Computed values

| Compound | Symmetry | Case | Method | Remark | Result |
|---|---|---|---|---|---|
| the transition state of the gas-phase oxidative addition CoCp(CO) + H2 → CoH2Cp(CO) | - | singlet path, step 2 of 2 | ωB97X-D3(BJ) | - | d(H–H) of the breaking bond 1.25 Å; Mayer bond order of the breaking H–H bond 0.21; Co–H distance (bond formed in the reaction) 1.46 Å; MBO(Co–H) for the bond formed during the reaction 0.67 |
| orthorhombic Ru₅Si₃ | Pbam | r2SCAN-relaxed structure, c < a < b | DFT-r2SCAN | - | ⟨vF⟩ 2.98 ×10⁵ m/s |
| reaction Ir(CH2CHCHCH2)Cp(g) + 9 (CH3)2NNH2(g) → Ir(s) + 9 CH3NCH2(g) + 9 HCN(g) + 29/2 H2(g) | - | - | ωB97M-V with measured sublimation enthalpies | this method missed its lab check | reaction enthalpy at 298 K 11.10 eV |
| gaseous Co(NH2)⁺ | - | cation of: amidocobalt | ωB97M-V//ωB97X-D3(BJ) | - | 2S+1 (ground state) 4 |